{"formula": "TaSiC₂", "sg": "P6₃mc, No. 186", "xc": "BEEF-vdW", "formation energy [eV per atom]": 0.07}
{"formula": "MgS₂", "sg": "Pa-3, No. 205", "case": "under biaxial strain of +2% in the (001) plane, other dimensions fixed", "xc": "r2SCAN0", "calculated smallest direct gap [eV]": 4.756}
{"formula": "TaPt₂", "sg": "Cmcm, No. 63", "xc": "r²SCAN", "lowest optical phonon at the zone centre (negative if imaginary) [cm⁻¹]": 50.88}
{"formula": "Ta₅NbC₂N₄", "sg": "Amm2, No. 38", "xc": "r²SCAN", "resistivity at 300 K [μΩ cm]": 31.1}
{"formula": "AuGaS2", "sg": "R-3m", "xc": "SG4", "hole mass (harmonic mean over directions) [m_e]": 0.530, "shear modulus (Hill average) [GPa]": 22.80, "Young's modulus (Hill average) [GPa]": 62.52, "elastic constant C11 [GPa]": 100.1, "elastic constant C12 [GPa]": 39.21}
{"formula": "In2AlGaSe4", "sg": "P1", "xc": "r²SCAN", "remark": "doubtful", "mean electron effective mass [electron masses]": 0.28}
{"formula": "BaPdPbSi₂", "sg": "I4mm, No. 107", "xc": "SevenNet-l3i5 (machine-learned potential)", "elastic constant C44 [GPa]": 19.41, "Poisson's ratio (Hill average)": 0.350, "longitudinal speed of sound in a polycrystal [km/s]": 3.427, "transverse speed of sound in a polycrystal [km/s]": 1.647, "elastic Debye temperature [K]": 191.9}
{"formula": "BeCdSeTe", "sg": "Pmm2, No. 25", "xc": "PBEsol", "remark": "doubtful", "mean electronic relative permittivity": 7.932, "long-wavelength refractive index (mean over directions)": 2.816}
{"formula": "HfZrCO", "sg": "P4/mmm, No. 123", "case": "at the lattice parameters of HfZrCN", "xc": "SCAN", "density of states within about 0.2 eV of the Fermi level [states/eV per atom]": 0.347, "mean Fermi velocity [10⁵ m/s]": 7.740}
{"formula": "Tl₂SiCl₆", "sg": "Fm-3m, No. 225", "xc": "PBEsol", "formation energy [eV per atom]": -1.12}
{"formula": "Sn₃PtS₆Se₂", "sg": "P3m1, No. 156", "case": "+2.4% strain applied along the [11-20] axis", "xc": "PET-OMat-S+D3(BJ) (machine-learned potential)", "volume [Å³ per atom]": 22.3}
{"formula": "CdZn₄Se₄Te", "sg": "Imm2, No. 44", "xc": "PBEsol+D3(BJ)", "calculated band gap [eV]": 0.89}
{"formula": "CoWMo₆", "sg": "C2/m, No. 12", "xc": "PET-OMat-S (machine-learned potential)", "remark": "not the ground state; doubtful: the cell and its end members may not have kept one structure", "energy of mixing from WMo3 and CoMo3 in the Immm structure [meV/atom]": 18.16}
{"formula": "Ir₃Zn", "sg": "P4/mmm, No. 123", "xc": "PBEsol", "formation energy [eV per atom]": -0.05}
{"formula": "MgZn₅Te₆", "sg": "P3m1, No. 156", "case": "under biaxial strain of +1.6% in the (10-10) plane, other dimensions fixed", "xc": "r²SCAN", "remark": "without LO-TO splitting", "highest zone-center phonon frequency [cm⁻¹]": 275}
{"formula": "ordered In₀.₆Al₀.₄As", "sg": "R3m, No. 160", "case": "+1.5% strain applied along the [0001] axis", "xc": "PBEsol", "remark": "doubtful: the gap is so narrow that the bands may be crossed or inverted", "calculated band gap [eV]": 0.10}
{"formula": "MgAlIn₂", "sg": "I-4m2, No. 119", "case": "+3% isotropic strain within the (001) plane", "xc": "TM", "remark": "doubtful", "energy relative to the unstrained cell [meV/atom]": 5.418}
{"formula": "VAu", "sg": "P4/mmm", "xc": "HISS", "density of states within about 0.4 eV of the Fermi level [states/eV per atom]": 0.493, "highest zone-centre vibration of the computed cell [cm⁻¹]": 250.6}
{"formula": "GeSiO4", "sg": "I41md", "case": "-2% uniaxial strain along [110]", "xc": "GW (G₀W₀@r2SCAN)", "calculated band gap [eV]": 6.20}
{"formula": "CsK₃AuCl₃", "sg": "Pm-3m, No. 221", "xc": "MACE-MPA-0 (machine-learned potential)", "formation energy [eV per atom]": -1.58}
{"formula": "Mg₂Y₂CuAu₃", "sg": "I4mm, No. 107", "xc": "r²SCAN", "density [g/cm³]": 9.201, "mean distance to the nearest neighbour [Å]": 2.895, "lattice constant a [Å]": 4.826, "lattice constant c [Å]": 13.65, "mean distance from the Cu site to its 9 nearest neighbours [Å]": 2.953}
{"formula": "CdSn2I6", "sg": "C2/m", "xc": "HSE06", "calculated band gap [eV]": 2.15}
{"formula": "Cu₂PS₄", "sg": "I-42m, No. 121", "case": "under biaxial strain of +2.4% in the (001) plane, other dimensions fixed", "xc": "PBEsol", "density of states within about 0.2 eV of the Fermi level [states/eV per atom]": 0.940, "energy relative to the unstrained cell [meV/atom]": 5.892, "mean in-plane stress, positive in tension [GPa]": 1.935}
{"formula": "NiTi", "sg": "P2₁/m, No. 11", "case": "-1% strain applied along the [100] axis", "xc": "HSE06", "remark": "without LO-TO splitting", "highest zone-center phonon frequency [cm⁻¹]": 262}